{"compound": "the gas-phase addition WOCl4 + BCl3 → W(BCl2O)Cl5", "method": "PBE0-D3(BJ)//ωB97X-D3(BJ)", "remark": "not checked against measurements", "heat of reaction ΔH at 298 K [kJ/mol]": -27.6}
{"compound": "gas-phase DEA reaction NHF2 + e⁻ → NF2⁻ + H", "method": "CCSD(T)//ωB97X-D3(BJ)", "remark": "not checked against measurements", "thermodynamic threshold (T = 0 K) [eV]": 2.04}
{"compound": "gas-phase ReCl homolysis to Re and Cl", "method": "r²SCAN-D4//ωB97X-D3(BJ)", "remark": "not checked against measurements; includes a large, rough spin-orbit shift; a ground state's spin is unsure", "0 K bond dissociation energy [eV]": 3.64}
{"compound": "OH-terminated amorphous SiO2 (4.1 OH nm⁻²)", "system": "C atom (in a molecule with no bond to the surface; bonded to 3 H and Hf) of intact adsorbed Hf(MeCp)2Me(OMe), areal coverage of 0.69 per square nanometer", "method": "PBEsol ΔSCF on r²SCAN+rVV10 geometries", "remark": "not checked against measurements; one small patch, and a learned potential made the glass; the surface is metastable, as it has a lower form", "core-level C 1s binding-energy shift (relative to C bonded to 3 H and Hf in gaseous Hf(MeCp)2Me(OMe)) [eV]": 0.34}
{"compound": "otherwise bare Si(001)-2×1 surface with a full top layer of Ge atoms", "system": "reaction As2(g) → As2* (adsorption of a growth species), 2.36 nm² slab cell", "method": "rev-vdW-DF2//r²SCAN+rVV10", "remark": "not checked against measurements", "adsorbate binding energy Eb (negative if bound) [eV]": -2.48}
{"compound": "SF4 adsorbed on clean cubic TaN(100) (distorted)", "system": "coverage 0.65 per nm², reacted: split into S (on Ta) and 4 × F (on Ta), 4 S-F bonds opened", "method": "r²SCAN+rVV10", "remark": "this method missed its lab check; the thin slab distorts; the surface is metastable, as it has a lower form", "reactive adsorption energy from the gas (negative if exothermic) [eV]": -13.49}
{"compound": "cleavage of the Zr-O bond in Zr(OH)3-OSi(OH)3 (a model cluster for Zr silicate) by aqueous H3PO4", "system": "3 additional explicit water molecules, 1 M etchant, pathway in which the metal first binds the incoming group", "method": "LC-ωPBE-D3(BJ)/SMD//B3LYP-D4", "remark": "this method missed its lab check; the change with temperature is unreliable; the metal has fewer neighbors than in many solids, so may react far more easily than its film; the metal may hold too few waters; ωB97M-V's barriers on metals are below measured ones; forms with a further bridge, which can be much lower, were left out", "log10 of the Eyring rate constant per bond (s⁻¹) at 80 °C and 1 M etchant": 5.0, "log10 of the Eyring rate constant per bond (s⁻¹) at 160 °C and 1 M etchant": 6.4}
{"compound": "amorphous 10:1:1 indium-gallium-zinc oxide", "system": "O atom (bonded to 4 In; 2.87 Å from the defect) at interstitial H (charge -1; as H on metal; nearest metals In at 1.8 Å, In at 2.1 Å, In at 2.9 Å, In at 2.9 Å and In at 3.2 Å)", "method": "LAK on r²SCAN geometries", "remark": "such values missed their lab check; a learned potential made the glass; usually not the lowest form at this charge", "electric quadrupole coupling constant C_Q of the O-17 nucleus [MHz]": -1.64}
{"compound": "gaseous BMe3(NMe3)", "system": "name: trimethyl(trimethylamine)boron", "method": "binary-encounter-Bethe (BEB) theory on Hartree-Fock orbitals with an ωB97M-V threshold", "remark": "not checked against measurements", "70 eV total electron ionisation (EI) cross-section [Å²]": 21.8, "100 eV total electron ionisation (EI) cross-section [Å²]": 21.2, "200 eV total electron ionisation (EI) cross-section [Å²]": 16.7, "500 eV total electron ionisation (EI) cross-section [Å²]": 9.74, "1000 eV total electron ionisation (EI) cross-section [Å²]": 5.89}
{"compound": "two-atom system of uncharged C and Cd in free space", "system": "lowest potential curve found, separated-atom asymptote set to zero", "method": "scalar-relativistic CCSD(T)", "remark": "not checked against measurements", "interaction energy at a separation of 0.15 Å [eV]": 9487.5, "interaction energy at a separation of 0.2 Å [eV]": 5578.7, "interaction energy at a separation of 0.25 Å [eV]": 3499.1, "interaction energy at a separation of 0.3 Å [eV]": 2290.7, "interaction energy at a separation of 0.35 Å [eV]": 1566.0, "interaction energy at a separation of 0.4 Å [eV]": 1115.7}
{"compound": "SiF3 on Mo(111)", "method": "RPBE//rev-vdW-DF2", "remark": "the same calculation in rev-vdW-DF2 missed its lab check", "formation energy (gas-phase references: HF, SiH4, H2) [eV]": -4.48}
{"compound": "adsorbed CN on the Ni-terminated (100) surface of δ-Ni2Si (axis setting b < a < c)", "system": "simulation cell of 1.05 nm² in the surface plane", "method": "optB88-vdW//rev-vdW-DF2", "remark": "not checked against measurements", "average formation energy per adsorbate at a coverage of 1.0 nm⁻², relative to gas-phase CH4, NH3 and H2 [eV]": 1.88, "average formation energy per adsorbate at a coverage of 1.9 nm⁻², relative to gas-phase CH4, NH3 and H2 [eV]": 1.92, "average formation energy per adsorbate at a coverage of 2.9 nm⁻², relative to gas-phase CH4, NH3 and H2 [eV]": 2.17, "average formation energy per adsorbate at a coverage of 3.8 nm⁻², relative to gas-phase CH4, NH3 and H2 [eV]": 2.30, "average formation energy per adsorbate at a coverage of 4.8 nm⁻², relative to gas-phase CH4, NH3 and H2 [eV]": 2.36, "average formation energy per adsorbate at a coverage of 5.7 nm⁻², relative to gas-phase CH4, NH3 and H2 [eV]": 2.43}
{"compound": "dissociation of adsorbed Ru(CH2CHCH) into Ru* and CH2CHCH* on Ru(0001)", "method": "rev-vdW-DF2", "remark": "this method puts whole depositions too far uphill", "ΔE_rxn (species adsorbed separately) [eV]": -0.15}
{"compound": "wurtzite Al0.75Sc0.25N with 8.33% La on the cation sublattice", "system": "single-domain (0001) epitaxial film, -3% biaxial strain, alloy modeled by one Al32Sc12La4N48 SQS", "method": "r²SCAN", "remark": "the same calculation in r2SCAN+rVV10 missed its lab check", "out-of-plane d33,f of a substrate-clamped film [pm/V]": 5.93}
{"compound": "Ge", "system": "Ti_Ge, net spin moment: 1 μB for charge -1, 2 μB for charge -2, metastable defect configuration for charge -1", "method": "r²SCAN", "remark": "it has rearranged away from the named sites; a lower state was found; one charge would lose its carrier to a band; the carrier changes its orbital on the way; this level is far from its measurements; such barriers missed their lab check, and real ones can be far lower", "Marcus barrier for electron capture in charge state -1 [eV]": 0.39, "activation barrier for capture of a hole at charge -2, Marcus model [eV]": 1.98}
{"compound": "wurtzite AlN with compensating vacancies on 4.17% of the cation sites and compensating vacancies on 4.17% of the N sites", "system": "stress-free, Al46N46 cell, lowest unconstrained path found for polarization reversal in 48 formula units", "method": "HSE06 on r²SCAN+rVV10 geometries", "remark": "not checked against measurements", "ΔEsw (switching barrier) [meV per formula unit]": 49.5}
{"compound": "O-O dimer formed by self-trapped holes (peroxide, defect charge +2) in an amorphous oxide with cation ratio In:Ga:Zn = 1:3:6", "system": "on atoms at most a few Å from an O site at the VB maximum, starting bond distances to Ga/Zn/In = 1.86/1.92/2.11 Å", "method": "HSE", "remark": "a learned potential made the glass; not checked against measurements, and a related check on crystals missed; a single hole may be bound too weakly; one site in one model; a lower form of another sort isn't counted", "effective correlation energy U_eff [eV]": -0.30}
{"compound": "bare TiN(100)", "system": "C atom (bonded to 3 H and C; one of 3 alike) of intact adsorbed NEt3, coverage 0.86 per nm²", "method": "r²SCAN ΔSCF on r²SCAN+rVV10 geometries", "remark": "not checked against measurements", "initial-state part of the C 1s shift (relative to C bonded to 3 H and C in gaseous NEt3, after adding the adsorbate-free surface's work function) [eV]": 0.89}
{"compound": "wurtzite AlN(0001) capacitor with short-circuited Al(111) electrodes", "system": "film thickness 10 cation planes, face-centered cubic aluminum strained in-plane to match the film, atomically sharp interfaces, single-domain state", "method": "r²SCAN+rVV10", "remark": "not checked against measurements; an electrode reconstructed", "internal electric field along the film normal (positive along the polarization) [MV/cm]": 0.4}
{"compound": "amorphous In-Ga-Zn oxide (In:Ga:Zn = 1:2:1)", "system": "O atom (bonded to 1 In, 2 Ga and 1 Zn; 2.49 Å from the defect) at an O vacancy (charge 0; the missing O was bonded to 1 Ga and 3 Zn; nearest metals Zn at 1.5 Å, Zn at 1.6 Å, Zn at 1.6 Å, Ga at 2.7 Å and In at 3.5 Å)", "method": "LAK on r²SCAN geometries", "remark": "such values missed their lab check; a learned potential made the glass; the sign means little, as η is near 1", "electric quadrupole coupling constant C_Q of the O-17 nucleus [MHz]": -2.55}
{"compound": "gas-phase reaction Sn(OiPr)2 → Sn(OH)(OiPr) + propene", "method": "transition-state theory on PBE0-D3(BJ)", "remark": "not checked against measurements", "common logarithm of the unimolecular rate coefficient in the high-pressure limit (s⁻¹), 200 °C": -13.7, "common logarithm of the unimolecular rate coefficient in the high-pressure limit (s⁻¹), 300 °C": -8.8, "common logarithm of the unimolecular rate coefficient in the high-pressure limit (s⁻¹), 400 °C": -5.4}
{"compound": "two-atom system of uncharged P and Ta in free space", "system": "in the lowest electronic state located", "method": "scalar-relativistic r²SCAN", "energy of the HOMO with the atoms 0.6 Å apart [eV]": -5.32, "energy of the HOMO with the atoms 0.7 Å apart [eV]": -5.58, "energy of the HOMO with the atoms 0.8 Å apart [eV]": -4.78, "energy of the HOMO with the atoms 0.9 Å apart [eV]": -3.60, "energy of the HOMO with the atoms 1 Å apart [eV]": -3.84, "energy of the HOMO with the atoms 1.1 Å apart [eV]": -3.87}
{"compound": "bare (110) face of InP", "system": "Cl atom (bonded to Hf, and to In of the surface; one of 2 alike) of intact adsorbed HfCl4, areal coverage of 0.68 per square nanometer", "method": "r²SCAN on r²SCAN+rVV10 geometries", "Bader atomic charge q(Cl) in the electronic ground state [e]": -0.67, "Bader charge of Cl with the core hole (hole charge included) [e]": 0.01, "adsorbate Bader electron gain in the core-hole state (overstates charge transfer)": 0.25}
{"compound": "non-crystalline RuO2 skin on Ru(0001) carrying 3.8 OH groups per nm² (native oxide of ruthenium, modelled)", "system": "reaction pyridine → C5H4N* + H* (by C-H scission), lateral cell area: 1.57 nm²", "method": "rev-vdW-DF2//r²SCAN+rVV10", "remark": "r2SCAN+rVV10 missed its lab check on barriers; its electronic state is in doubt; one patch of a glass that a learned potential made", "transition-state level, with the zero of energy at the separated reactants [eV]": 0.09}